At the SCAN level, a neutral Sb vacancy defect (Vac_Sb) in AlSb in P3m1 (biaxially strained by +1% in the (0001) plane, supercell of 36 atoms, aluminum-rich) (remark: doubtful: it includes the strain energy of another functional's geometry) shows a ΔEf of 3.7 eV.